Relaxed structures from a DFT study of these cases:
- bis(acetylacetonato)dioxomolybdenum adsorbed on a full inhibitor layer of aniline (bound by aniline + OH* → C6H6N* + H2O; 4.5 per nm²) on amorphous Al2O3 with 7.2 OH per nm²
- the reaction [C6H5N]H* + MoO2(acac)2 → [C6H5N]MoO2(acac)* + Hacac (MoO2(acac)2 = bis(acetylacetonato)dioxomolybdenum) at a full inhibitor layer of aniline (bound by aniline + OH* → C6H6N* + H2O; 4.5 per nm²) on amorphous Al2O3 with 7.2 OH per nm²
- the reaction O-H* + MoO2(acac)2 → O-MoO2(acac)* + Hacac (MoO2(acac)2 = bis(acetylacetonato)dioxomolybdenum) at a full inhibitor layer of aniline (bound by aniline + OH* → C6H6N* + H2O; 4.5 per nm²) on amorphous Al2O3 with 7.2 OH per nm²
- bis(acetylacetonato)dioxomolybdenum adsorbed on a full inhibitor layer of aniline (bound by aniline + OH* → C6H6N* + H2O; 4.5 per nm²), less one molecule per cell, on amorphous Al2O3 with 7.2 OH per nm²
- the reaction [C6H5N]H* + MoO2(acac)2 → [C6H5N]MoO2(acac)* + Hacac (MoO2(acac)2 = bis(acetylacetonato)dioxomolybdenum) at a full inhibitor layer of aniline (bound by aniline + OH* → C6H6N* + H2O; 4.5 per nm²), less one molecule per cell, on amorphous Al2O3 with 7.2 OH per nm²
- the reaction O-H* + MoO2(acac)2 → O-MoO2(acac)* + Hacac (MoO2(acac)2 = bis(acetylacetonato)dioxomolybdenum) at a full inhibitor layer of aniline (bound by aniline + OH* → C6H6N* + H2O; 4.5 per nm²), less one molecule per cell, on amorphous Al2O3 with 7.2 OH per nm²

They can include metastable forms and reference structures, such as a clean host or a free molecule. Learned potentials proposed many of the starting structures, and made any amorphous part.

A slab (Al36C34H48MoN4O63), relaxed in r2SCAN+rVV10 with the first 52 atoms held:
186
Lattice="10.3634 0 0 -0.0736 10.699 0 0 0 35" pbc="T T F"
H 0.559 4.656 6
H 9.607 0.713 6.199
H 5.632 10.403 6.731
O 0.467 5.129 6.829
O 9.748 10.666 6.761
H 9.216 6.821 7.071
O 5.081 10.394 7.52
H 5.85 3.325 7.611
H 1.074 0.032 7.696
O 8.667 6.339 7.703
O 9.895 2.857 7.856
O 7.309 9.059 7.923
O 7.394 1.112 8.008
O 5.21 2.731 8.013
O 2.407 3.369 8.13
Al 9.449 4.684 8.081
Al 1.776 5.05 8.104
O 2.843 6.349 8.106
Al 8.641 10.293 8.097
O 1.708 0.529 8.281
Al 1.059 2.227 8.485
Al 5.694 1.061 8.626
O 7.882 4.029 8.639
O 9.609 8.793 8.656
Al 8.473 2.212 8.85
Al 5.698 9.097 8.78
Al 8.071 7.672 8.858
O 3.776 9.044 9.201
Al 3.864 3.176 9.336
O 0.419 4.942 9.326
O 9.387 0.712 9.424
Al 3.141 7.388 9.432
O 4.031 1.361 9.509
O 6.329 7.542 9.528
Al 2.936 10.63 9.5
O 5.972 10.427 9.972
Al 6.879 4.149 10.114
O 0.801 2.328 10.245
O 5.134 4.168 10.174
Al 10.305 8.272 10.16
O 1.593 7.613 10.329
O 9.011 7.104 10.36
O 7.605 2.534 10.503
O 2.728 4.054 10.619
Al 0.226 0.58 10.739
O 4.096 6.629 10.674
Al 0.954 4.024 10.781
O 1.936 10.629 10.955
O 7.274 5.504 11.122
Al 5.875 6.843 11.183
O 9.971 9.604 11.252
Al 4.009 4.947 11.604
Al 5.862 10.11 11.639
Al 8.898 5.919 11.707
O 10.067 4.534 11.957
Al 8 1.805 12.09
Al 2.001 7.287 12.081
O 9.721 1.307 12.218
O 6.357 8.456 12.217
O 4.372 10.557 12.508
O 6.859 0.542 12.585
O 2.489 5.662 12.563
O 5.248 5.955 12.612
O 0.287 7.423 12.653
Al 2.534 10.405 12.683
O 4.475 3.584 12.78
Al 10.101 9.126 12.898
O 2.731 8.558 13.073
O 7.595 3.111 13.164
O 2.308 1.424 13.337
O 8.628 5.902 13.509
O 0.873 10.236 13.542
Al 5.998 3.386 13.744
Al 0.338 1.206 13.754
Al 3.513 2.543 13.807
Al 9.711 4.321 13.84
Al 7.094 8.542 13.903
O 8.836 8.576 13.94
Al 5.404 0.236 14.02
Al 2.268 5.425 14.299
Al 5.167 6.186 14.31
O 0.225 2.863 14.41
Al 9.958 7.02 14.427
O 5.093 1.922 14.483
O 0.565 5.497 14.527
O 2.622 3.747 14.793
O 3.522 6.598 14.832
O 6.523 7.163 14.811
O 6.665 10.027 14.83
H 1.683 3.372 14.896
O 6.037 4.735 14.905
O 4.011 9.898 14.938
O 9.382 0.837 15.004
Al 2.86 8.35 14.958
Al 7.667 5.621 15.115
O 1.003 7.995 15.169
O 8.648 4.136 15.353
Al 8.076 0.01 15.846
Al 9.281 2.52 15.832
H 6.762 2.09 15.906
O 8.897 6.723 15.924
H 4.2 9.888 15.892
H 1.889 1.475 16.016
H 0.905 8.018 16.132
H 8.618 7.557 16.347
N 7.479 1.709 16.52
H 4.108 0.973 16.939
N 2.97 8.55 16.853
H 3.601 5.941 16.974
C 2.049 1.549 17.088
N 8.537 9.443 17.052
H 5.858 3.721 17.153
H 2.709 9.482 17.177
H 9.516 9.491 17.319
N 10.179 2.48 17.428
H 5.869 9.48 17.35
C 3.295 1.227 17.614
C 7.108 2.112 17.841
C 2.945 6.274 17.763
C 2.58 7.635 17.829
C 1.011 2.021 17.917
C 6.275 3.22 18.021
C 7.793 8.8 18.054
C 6.396 8.885 18.091
H 9.613 2.826 18.194
H 2.812 4.322 18.624
C 2.525 5.364 18.72
H 8.277 0.605 18.848
C 1.822 8.04 18.946
C 3.543 1.277 18.98
C 7.623 1.459 18.96
H 9.514 7.935 19
C 8.434 8.017 19.022
C 5.673 8.219 19.069
H 4.594 8.3 19.069
H 1.559 9.091 19.06
C 1.266 2.021 19.306
C 5.974 3.679 19.297
H 4.529 1.053 19.365
H 5.331 4.544 19.411
C 2.496 1.655 19.821
C 1.754 5.777 19.802
C 1.427 7.124 19.915
H 0.467 2.317 19.977
C 7.708 7.355 19.997
C 6.32 7.451 20.031
C 7.315 1.923 20.233
C 6.499 3.035 20.412
H 1.42 5.06 20.539
H 8.235 6.764 20.737
O 9.608 10.329 20.696
H 5.75 6.926 20.789
H 0.838 7.469 20.758
H 2.638 1.678 20.896
H 3.963 10.101 20.946
H 7.733 1.396 21.081
H 6.274 3.397 21.409
H 3.749 8.44 21.426
C 3.889 9.45 21.821
O 1.586 9.796 21.944
Mo 10.003 10.053 22.32
H 4.809 9.491 22.4
O 0.35 1.478 22.489
H 1.478 3.669 22.488
H 10.29 4.548 22.526
O 9.593 8.436 22.631
C 2.686 9.816 22.617
C 10.157 2.47 23.02
C 0.53 3.776 23.009
O 8.445 0.128 23.189
H 5.999 1.119 23.333
C 8.087 1.29 23.635
C 8.872 2.42 23.613
H 8.462 3.335 24.019
H 0.708 4.112 24.034
C 2.764 10.129 23.964
C 6.687 1.323 24.159
H 3.742 10.15 24.422
O 0.445 10.298 24.358
H 6.438 2.285 24.6
C 1.634 10.351 24.774
H 6.554 0.527 24.895
C 1.814 10.645 26.235
H 2.934 0.041 26.516
H 1.352 0.864 26.483
H 1.354 9.842 26.816

A slab (Al36C34H48MoN4O63), relaxed in r2SCAN+rVV10 with the first 52 atoms held:
186
Lattice="10.3634 0 0 -0.0736 10.699 0 0 0 35" pbc="T T F"
H 0.559 4.656 6
H 9.607 0.713 6.199
H 5.632 10.403 6.731
O 0.467 5.129 6.829
O 9.748 10.666 6.761
H 9.216 6.821 7.071
O 5.081 10.394 7.52
H 5.85 3.325 7.611
H 1.074 0.032 7.696
O 8.667 6.339 7.703
O 9.895 2.857 7.856
O 7.309 9.059 7.923
O 7.394 1.112 8.008
O 5.21 2.731 8.013
O 2.407 3.369 8.13
Al 9.449 4.684 8.081
Al 1.776 5.05 8.104
O 2.843 6.349 8.106
Al 8.641 10.293 8.097
O 1.708 0.529 8.281
Al 1.059 2.227 8.485
Al 5.694 1.061 8.626
O 7.882 4.029 8.639
O 9.609 8.793 8.656
Al 8.473 2.212 8.85
Al 5.698 9.097 8.78
Al 8.071 7.672 8.858
O 3.776 9.044 9.201
Al 3.864 3.176 9.336
O 0.419 4.942 9.326
O 9.387 0.712 9.424
Al 3.141 7.388 9.432
O 4.031 1.361 9.509
O 6.329 7.542 9.528
Al 2.936 10.63 9.5
O 5.972 10.427 9.972
Al 6.879 4.149 10.114
O 0.801 2.328 10.245
O 5.134 4.168 10.174
Al 10.305 8.272 10.16
O 1.593 7.613 10.329
O 9.011 7.104 10.36
O 7.605 2.534 10.503
O 2.728 4.054 10.619
Al 0.226 0.58 10.739
O 4.096 6.629 10.674
Al 0.954 4.024 10.781
O 1.936 10.629 10.955
O 7.274 5.504 11.122
Al 5.875 6.843 11.183
O 9.971 9.604 11.252
Al 4.009 4.947 11.604
Al 5.861 10.104 11.639
Al 8.897 5.923 11.709
O 10.072 4.54 11.96
Al 7.995 1.8 12.089
Al 1.997 7.293 12.086
O 9.721 1.317 12.208
O 6.362 8.453 12.22
O 4.372 10.548 12.511
O 6.864 0.525 12.595
O 2.489 5.667 12.557
O 5.246 5.952 12.611
O 0.287 7.431 12.662
Al 2.53 10.4 12.686
O 4.466 3.58 12.771
Al 10.097 9.131 12.902
O 7.574 3.108 13.147
O 2.726 8.556 13.089
O 2.304 1.424 13.325
O 8.635 5.911 13.511
O 0.864 10.247 13.544
Al 0.337 1.222 13.741
Al 5.985 3.38 13.728
Al 3.508 2.54 13.799
Al 9.734 4.339 13.839
Al 7.099 8.536 13.906
Al 5.406 0.227 14.022
O 8.839 8.582 13.957
Al 2.274 5.42 14.288
Al 5.162 6.18 14.31
O 0.254 2.881 14.41
O 5.085 1.915 14.472
O 0.576 5.517 14.53
Al 9.959 7.039 14.452
O 2.619 3.745 14.782
O 3.522 6.587 14.842
O 6.523 7.152 14.801
H 1.665 3.37 14.858
O 6.03 4.724 14.893
O 4.02 9.881 14.946
O 6.665 10.015 14.853
O 9.346 0.887 14.956
Al 2.86 8.339 14.986
Al 7.657 5.603 15.094
O 1 8.019 15.191
O 8.648 4.125 15.322
Al 8.067 0.059 15.832
H 6.777 2.15 15.845
Al 9.274 2.533 15.824
O 8.899 6.664 15.92
H 4.228 9.89 15.894
H 1.874 1.554 15.972
H 0.879 8.155 16.142
N 7.451 1.752 16.494
H 8.643 7.328 16.575
H 4.082 0.984 16.871
H 3.009 5.797 16.881
N 2.999 8.519 16.876
C 2.021 1.534 17.046
H 5.724 3.692 17.02
H 6.235 8.674 17.13
N 8.709 9.705 17.123
H 2.901 9.47 17.226
N 10.143 2.422 17.432
H 9.645 9.997 17.388
C 3.261 1.17 17.557
C 6.981 2.127 17.791
C 2.727 6.257 17.816
C 0.973 1.931 17.9
C 6.083 3.193 17.914
C 2.712 7.661 17.936
C 6.906 8.252 17.873
C 8.218 8.749 17.996
H 9.556 2.695 18.212
H 5.45 6.835 18.545
C 6.468 7.197 18.666
H 2.441 4.357 18.756
H 8.106 0.644 18.883
C 3.49 1.1 18.925
C 7.416 1.477 18.95
C 2.429 5.434 18.896
C 9.045 8.19 18.987
H 10.05 8.575 19.126
C 5.63 3.602 19.159
H 4.919 4.418 19.224
C 2.39 8.187 19.204
H 4.464 0.824 19.306
C 1.213 1.819 19.286
H 2.352 9.265 19.337
C 7.311 6.628 19.616
C 2.437 1.408 19.783
C 8.595 7.144 19.775
H 0.41 2.06 19.975
C 2.13 5.973 20.141
C 6.954 1.896 20.193
H 6.972 5.795 20.218
C 6.069 2.959 20.31
C 2.114 7.36 20.281
H 6.127 9.502 20.277
H 9.27 6.726 20.514
H 8.995 3.744 20.741
H 2.568 1.329 20.856
H 1.921 5.326 20.984
H 7.294 1.36 21.069
H 1.865 7.816 21.233
H 5.708 3.269 21.285
C 5.924 9.364 21.34
O 0.485 10.016 21.351
H 5.267 8.508 21.478
H 5.416 10.268 21.69
C 9.267 3.926 21.784
H 10.321 4.211 21.795
O 8.111 10.084 21.837
O 9.771 1.668 22.149
C 7.218 9.225 22.075
H 8.66 4.745 22.167
C 9.077 2.672 22.574
Mo 10.052 10.481 22.773
C 7.403 8.17 22.996
H 6.59 7.475 23.149
O 9.653 8.674 23.55
C 8.211 2.628 23.649
C 8.594 7.937 23.65
O 0.989 0.133 23.888
H 7.657 3.524 23.888
H 9.589 6.135 24.182
O 8.607 0.389 24.263
C 7.997 1.475 24.436
H 7.862 6.162 24.623
C 8.77 6.757 24.551
H 6.138 0.872 25.254
C 6.98 1.508 25.538
H 9.059 7.105 25.544
H 6.612 2.511 25.738
H 7.413 1.08 26.443

A slab (Al36C24H34N4O57), relaxed in r2SCAN+rVV10 with the first 52 atoms held:
155
Lattice="10.3634 0 0 -0.0736 10.699 0 0 0 30" pbc="T T F"
H 0.559 4.656 6
H 9.607 0.713 6.199
H 5.632 10.403 6.731
O 0.467 5.129 6.829
O 9.748 10.666 6.761
H 9.216 6.821 7.071
O 5.081 10.394 7.52
H 5.85 3.325 7.611
H 1.074 0.032 7.696
O 8.667 6.339 7.703
O 9.895 2.857 7.856
O 7.309 9.059 7.923
O 7.394 1.112 8.008
O 5.21 2.731 8.013
O 2.407 3.369 8.13
Al 9.449 4.684 8.081
Al 1.776 5.05 8.104
O 2.843 6.349 8.106
Al 8.641 10.293 8.097
O 1.708 0.529 8.281
Al 1.059 2.227 8.485
Al 5.694 1.061 8.626
O 7.882 4.029 8.639
O 9.609 8.793 8.656
Al 8.473 2.212 8.85
Al 5.698 9.097 8.78
Al 8.071 7.672 8.858
O 3.776 9.044 9.201
Al 3.864 3.176 9.336
O 0.419 4.942 9.326
O 9.387 0.712 9.424
Al 3.141 7.388 9.432
O 4.031 1.361 9.509
O 6.329 7.542 9.528
Al 2.936 10.63 9.5
O 5.972 10.427 9.972
Al 6.879 4.149 10.114
O 0.801 2.328 10.245
O 5.134 4.168 10.174
Al 10.305 8.272 10.16
O 1.593 7.613 10.329
O 9.011 7.104 10.36
O 7.605 2.534 10.503
O 2.728 4.054 10.619
Al 0.226 0.58 10.739
O 4.096 6.629 10.674
Al 0.954 4.024 10.781
O 1.936 10.629 10.955
O 7.274 5.504 11.122
Al 5.875 6.843 11.183
O 9.971 9.604 11.252
Al 4.009 4.947 11.604
Al 5.861 10.109 11.638
Al 8.9 5.921 11.706
O 10.064 4.531 11.953
Al 8.003 1.804 12.088
Al 1.998 7.283 12.078
O 9.723 1.303 12.224
O 6.358 8.458 12.22
O 4.374 10.561 12.509
O 6.86 0.543 12.582
O 2.492 5.663 12.567
O 5.244 5.959 12.617
O 0.281 7.412 12.64
Al 2.538 10.402 12.677
O 4.48 3.58 12.78
Al 10.105 9.118 12.896
O 2.73 8.554 13.067
O 7.602 3.11 13.166
O 2.315 1.416 13.349
O 8.622 5.896 13.507
O 0.878 10.23 13.537
Al 6.003 3.383 13.745
Al 0.346 1.199 13.758
Al 3.521 2.539 13.809
Al 9.703 4.312 13.834
Al 7.096 8.543 13.908
O 8.839 8.569 13.939
Al 5.423 0.233 14.019
Al 2.264 5.422 14.302
Al 5.161 6.187 14.318
O 0.227 2.861 14.403
Al 9.95 7.009 14.42
O 5.101 1.918 14.487
O 0.56 5.488 14.52
O 2.621 3.743 14.791
O 6.52 7.163 14.815
O 6.696 10.04 14.829
H 1.679 3.367 14.882
O 6.036 4.733 14.905
O 3.516 6.591 14.858
Al 2.852 8.351 14.948
O 4.081 9.844 14.928
O 9.416 0.829 15.032
Al 7.663 5.616 15.113
O 0.99 7.984 15.143
O 8.649 4.132 15.354
Al 9.299 2.525 15.838
Al 8.1 0.005 15.861
H 6.792 2.082 15.92
O 8.892 6.721 15.921
H 4.311 9.776 15.872
H 1.905 1.502 16.029
H 0.884 8.052 16.103
H 8.595 7.56 16.325
N 7.512 1.711 16.537
N 2.902 8.643 16.82
H 4.089 0.909 16.96
C 2.055 1.552 17.103
H 5.776 3.626 17.144
H 3.196 5.99 17.088
N 8.485 9.419 17.078
H 2.729 9.613 17.072
N 10.212 2.543 17.427
H 9.459 9.343 17.355
C 3.284 1.184 17.636
H 5.923 10.033 17.566
C 2.397 7.844 17.838
C 1.021 2.043 17.927
C 7.133 2.119 17.853
C 2.59 6.449 17.858
C 6.228 3.17 18.019
C 7.644 8.82 18.033
H 9.653 2.922 18.184
C 6.304 9.207 18.161
H 9.149 7.469 18.77
H 8.395 0.704 18.866
H 2.234 4.593 18.854
C 2.069 5.665 18.876
C 8.116 7.79 18.859
C 1.673 8.411 18.908
H 1.532 9.49 18.934
C 3.517 1.201 19.005
C 7.697 1.523 18.983
C 5.467 8.586 19.078
H 4.438 8.913 19.163
C 1.267 2.026 19.319
C 5.898 3.625 19.288
H 4.484 0.923 19.406
H 5.192 4.441 19.392
C 2.48 1.611 19.84
C 7.273 7.172 19.771
C 1.356 6.24 19.924
C 1.177 7.62 19.935
C 5.943 7.561 19.886
H 0.481 2.375 19.983
C 7.362 1.985 20.25
C 6.468 3.039 20.411
H 7.663 6.37 20.389
H 5.282 7.078 20.596
H 0.955 5.625 20.72
H 0.629 8.089 20.745
H 2.627 1.625 20.914
H 7.802 1.508 21.118
H 6.211 3.392 21.403

A slab (Al36C34H48MoN4O63), relaxed in r2SCAN+rVV10 with the first 52 atoms held:
186
Lattice="10.3634 0 0 -0.0736 10.699 0 0 0 35" pbc="T T F"
H 0.559 4.656 6
H 9.607 0.713 6.199
H 5.632 10.403 6.731
O 0.467 5.129 6.829
O 9.748 10.666 6.761
H 9.216 6.821 7.071
O 5.081 10.394 7.52
H 5.85 3.325 7.611
H 1.074 0.032 7.696
O 8.667 6.339 7.703
O 9.895 2.857 7.856
O 7.309 9.059 7.923
O 7.394 1.112 8.008
O 5.21 2.731 8.013
O 2.407 3.369 8.13
Al 9.449 4.684 8.081
Al 1.776 5.05 8.104
O 2.843 6.349 8.106
Al 8.641 10.293 8.097
O 1.708 0.529 8.281
Al 1.059 2.227 8.485
Al 5.694 1.061 8.626
O 7.882 4.029 8.639
O 9.609 8.793 8.656
Al 8.473 2.212 8.85
Al 5.698 9.097 8.78
Al 8.071 7.672 8.858
O 3.776 9.044 9.201
Al 3.864 3.176 9.336
O 0.419 4.942 9.326
O 9.387 0.712 9.424
Al 3.141 7.388 9.432
O 4.031 1.361 9.509
O 6.329 7.542 9.528
Al 2.936 10.63 9.5
O 5.972 10.427 9.972
Al 6.879 4.149 10.114
O 0.801 2.328 10.245
O 5.134 4.168 10.174
Al 10.305 8.272 10.16
O 1.593 7.613 10.329
O 9.011 7.104 10.36
O 7.605 2.534 10.503
O 2.728 4.054 10.619
Al 0.226 0.58 10.739
O 4.096 6.629 10.674
Al 0.954 4.024 10.781
O 1.936 10.629 10.955
O 7.274 5.504 11.122
Al 5.875 6.843 11.183
O 9.971 9.604 11.252
Al 4.009 4.947 11.604
Al 5.885 10.099 11.636
Al 8.884 5.951 11.744
O 10.071 4.59 11.958
Al 8.009 1.806 12.091
Al 2.018 7.276 12.072
O 9.712 1.266 12.215
O 6.394 8.45 12.226
O 4.398 10.569 12.486
O 6.881 0.527 12.593
O 2.492 5.644 12.571
O 5.256 5.939 12.597
O 0.312 7.441 12.664
Al 2.566 10.409 12.666
O 4.412 3.582 12.795
Al 10.118 9.143 12.896
O 2.797 8.553 13.014
O 7.567 3.098 13.166
O 2.314 1.426 13.359
O 0.915 10.233 13.51
O 8.671 5.965 13.606
Al 0.379 1.207 13.731
Al 5.962 3.362 13.702
Al 9.756 4.394 13.849
Al 3.504 2.533 13.86
Al 7.147 8.527 13.914
Al 5.451 0.236 14.002
O 8.893 8.609 14.004
O 0.144 2.867 14.254
Al 2.324 5.401 14.31
Al 5.2 6.163 14.294
O 5.1 1.908 14.468
Al 10.055 7.074 14.451
O 0.635 5.527 14.573
O 3.566 6.592 14.797
O 6.574 7.132 14.785
O 6.717 10.023 14.841
O 5.99 4.677 14.863
Al 2.972 8.35 14.868
O 4.051 9.936 14.895
O 2.74 3.76 14.95
O 9.524 0.781 15.097
O 1.153 8.07 15.119
Al 7.557 5.509 15.25
O 8.737 4.193 15.375
H 1.982 3.433 15.486
H 6.951 2.079 15.707
Al 9.385 2.545 15.762
Al 8.127 0.005 15.86
H 4.21 9.858 15.86
H 1.034 8.028 16.075
O 9.421 7.034 16.178
N 7.608 1.788 16.432
N 3.198 8.513 16.772
H 1.133 0.316 16.99
O 7.277 5.883 17.01
H 5.151 6.74 16.99
H 5.075 1.301 17.127
N 0.29 2.846 17.098
H 2.569 9.219 17.146
N 8.342 9.587 17.332
H 0.178 3.811 17.405
H 5.799 8.836 17.397
C 4.289 6.518 17.604
C 3.209 7.408 17.62
C 6.966 2.166 17.667
H 9.286 9.744 17.681
Mo 8.685 6.666 17.792
C 5.63 1.831 17.894
C 1.216 0.768 17.977
C 0.784 2.1 18.147
C 6.131 9.306 18.317
H 5.162 4.73 18.354
C 4.303 5.389 18.4
O 9.582 5.364 18.377
C 7.446 9.764 18.419
H 8.686 3.156 18.474
C 2.157 7.135 18.505
H 1.301 7.799 18.528
C 7.662 2.863 18.647
H 2.034 9.745 18.899
C 1.766 0.064 19.039
C 5.02 2.135 19.1
O 9.531 7.852 19.206
H 3.992 1.837 19.266
C 3.245 5.122 19.268
C 2.18 6.012 19.323
O 7.214 6.666 19.312
H 4.261 9.013 19.303
C 0.898 2.653 19.441
C 5.27 9.396 19.402
H 0.556 3.671 19.591
C 7.862 10.35 19.621
H 8.941 0.058 19.687
C 7.045 3.178 19.851
H 3.248 4.226 19.876
H 1.34 5.825 19.986
C 5.732 2.8 20.092
C 1.902 0.636 20.299
C 1.448 1.936 20.489
C 9.519 7.781 20.501
H 7.607 3.721 20.6
C 7.339 6.736 20.573
C 5.7 9.94 20.604
C 7.001 10.425 20.703
H 1.212 8.229 20.806
H 5.261 3.018 21.045
H 0.119 9.585 21.007
H 2.356 0.079 21.11
H 5.783 5.396 21.085
H 5.325 7.082 21.058
C 8.516 7.149 21.21
C 0.237 8.517 21.205
C 6.119 6.397 21.361
H 5.025 10.011 21.45
H 1.532 2.394 21.469
H 7.418 0.182 21.625
H 9.528 3.511 21.756
H 1.473 4.519 22.096
H 3.496 5.838 22.211
H 8.556 7.166 22.289
H 0.202 8.341 22.278
H 6.287 6.467 22.433
H 3.089 7.55 22.397
C 9.327 3.691 22.812
C 1.021 5.155 22.844
C 3.099 6.578 22.901
H 8.259 3.806 22.987
C 10.063 4.893 23.32
C 1.727 6.224 23.338
H 9.67 2.808 23.359
H 3.753 6.675 23.77
O 9.519 5.637 24.17
O 1.204 7.023 24.245
H 0.269 6.63 24.42

A slab (Al36C29H40MoN4O61), relaxed in r2SCAN+rVV10 with the first 52 atoms held:
171
Lattice="10.3634 0 0 -0.0736 10.699 0 0 0 35" pbc="T T F"
H 0.559 4.656 6
H 9.607 0.713 6.199
H 5.632 10.403 6.731
O 0.467 5.129 6.829
O 9.748 10.666 6.761
H 9.216 6.821 7.071
O 5.081 10.394 7.52
H 5.85 3.325 7.611
H 1.074 0.032 7.696
O 8.667 6.339 7.703
O 9.895 2.857 7.856
O 7.309 9.059 7.923
O 7.394 1.112 8.008
O 5.21 2.731 8.013
O 2.407 3.369 8.13
Al 9.449 4.684 8.081
Al 1.776 5.05 8.104
O 2.843 6.349 8.106
Al 8.641 10.293 8.097
O 1.708 0.529 8.281
Al 1.059 2.227 8.485
Al 5.694 1.061 8.626
O 7.882 4.029 8.639
O 9.609 8.793 8.656
Al 8.473 2.212 8.85
Al 5.698 9.097 8.78
Al 8.071 7.672 8.858
O 3.776 9.044 9.201
Al 3.864 3.176 9.336
O 0.419 4.942 9.326
O 9.387 0.712 9.424
Al 3.141 7.388 9.432
O 4.031 1.361 9.509
O 6.329 7.542 9.528
Al 2.936 10.63 9.5
O 5.972 10.427 9.972
Al 6.879 4.149 10.114
O 0.801 2.328 10.245
O 5.134 4.168 10.174
Al 10.305 8.272 10.16
O 1.593 7.613 10.329
O 9.011 7.104 10.36
O 7.605 2.534 10.503
O 2.728 4.054 10.619
Al 0.226 0.58 10.739
O 4.096 6.629 10.674
Al 0.954 4.024 10.781
O 1.936 10.629 10.955
O 7.274 5.504 11.122
Al 5.875 6.843 11.183
O 9.971 9.604 11.252
Al 4.009 4.947 11.604
Al 5.884 10.101 11.637
Al 8.883 5.952 11.742
O 10.071 4.595 11.956
Al 8.01 1.807 12.092
Al 2.022 7.276 12.074
O 9.711 1.263 12.213
O 6.394 8.452 12.227
O 4.399 10.572 12.492
O 6.882 0.527 12.594
O 2.494 5.642 12.573
O 5.257 5.938 12.596
O 0.316 7.444 12.665
Al 2.568 10.408 12.666
O 4.407 3.583 12.802
Al 10.121 9.145 12.895
O 2.803 8.553 13.016
O 7.562 3.098 13.165
O 2.315 1.426 13.362
O 0.918 10.234 13.505
O 8.674 5.971 13.605
Al 0.385 1.209 13.726
Al 5.96 3.361 13.705
Al 9.761 4.403 13.844
Al 3.501 2.534 13.871
Al 7.15 8.532 13.915
Al 5.456 0.238 14.006
O 8.895 8.613 14.003
O 0.138 2.871 14.232
Al 2.327 5.397 14.314
Al 5.202 6.165 14.293
Al 10.061 7.08 14.449
O 5.101 1.908 14.476
O 0.638 5.532 14.574
O 3.569 6.59 14.798
O 6.576 7.135 14.782
O 6.726 10.03 14.845
O 5.992 4.679 14.864
Al 2.977 8.349 14.874
O 4.059 9.932 14.904
O 2.74 3.759 14.963
O 9.537 0.784 15.097
O 1.157 8.079 15.116
Al 7.559 5.508 15.246
O 8.743 4.196 15.371
H 2 3.435 15.53
H 6.963 2.096 15.743
Al 9.402 2.552 15.75
Al 8.14 0.01 15.863
H 4.217 9.859 15.868
H 1.035 8.043 16.072
O 9.434 7.053 16.178
N 7.636 1.795 16.45
N 3.197 8.498 16.78
H 1.133 0.31 16.989
N 0.353 2.864 17.046
O 7.292 5.892 17.004
H 5.169 6.744 16.981
H 5.107 1.359 17.199
H 2.576 9.202 17.168
H 0.248 3.832 17.345
N 8.35 9.585 17.335
H 5.791 8.882 17.363
C 4.316 6.512 17.602
C 3.225 7.39 17.625
C 7.032 2.17 17.704
H 9.292 9.749 17.692
Mo 8.694 6.685 17.786
C 1.216 0.776 17.969
C 5.694 1.864 17.959
C 0.819 2.121 18.114
C 6.124 9.33 18.293
H 5.223 4.745 18.359
C 4.354 5.39 18.407
O 9.592 5.383 18.369
C 7.446 9.762 18.415
H 8.796 3.104 18.481
C 2.185 7.105 18.52
H 1.319 7.756 18.545
C 7.769 2.835 18.675
H 1.963 9.74 18.931
C 1.727 0.072 19.052
C 5.122 2.171 19.182
O 9.559 7.859 19.219
C 3.312 5.116 19.29
C 2.234 5.99 19.348
O 7.215 6.716 19.299
H 4.241 9.052 19.257
H 4.09 1.897 19.37
C 0.927 2.691 19.398
C 5.255 9.414 19.371
H 0.607 3.716 19.529
C 7.862 10.317 19.632
H 8.947 0.006 19.715
C 7.191 3.153 19.899
H 3.339 4.234 19.915
H 1.406 5.793 20.021
C 5.874 2.81 20.164
C 1.859 0.662 20.305
C 1.441 1.979 20.468
C 9.547 7.752 20.509
H 7.792 3.664 20.645
C 7.335 6.758 20.561
C 5.684 9.925 20.588
C 6.992 10.385 20.707
H 1.252 8.179 20.801
H 5.289 7.046 20.984
H 2.287 0.108 21.131
H 5.428 3.031 21.128
H 5.827 5.39 21.119
H 0.163 9.519 21.113
C 8.528 7.125 21.202
C 0.285 8.44 21.234
C 6.109 6.421 21.34
H 1.52 2.46 21.437
H 5.003 9.987 21.429
H 7.409 0.119 21.641
H 8.566 7.124 22.281
H 0.27 8.193 22.294
H 6.25 6.555 22.411
